First-principles data

* intermediate formed during Al–N scission of the AlN model cluster Al(OH)₂(H₂O)-NHAl(OH)₂(H₂O) by aqueous HBr, 3 further explicit waters, etchant at 1 mol/L, its parts already together, a path on which the metal first binds the new group; at this point: with the bond whole and a new group other than water on the metal: ωB97M-V/SMD//B3LYP-D4 Wiberg bond index of the Al–N bond to the leaving group 0.43, q_IAO(central Al) 1.30 e, q_IAO(leaving N) -1.04 e, WBI(Al–Br, new bond) 0.56